- TaB2 (P6/mmm), F migration by the interstitial mechanism, at the highest saddle for diffusion within the (001) plane, F next to 2 B: DFT (r2SCAN) (remark: the real crystal is probably full of vacancies, unlike this ideal one) Bader charge of F -0.93 e, Bader volume of F 7.1 Å³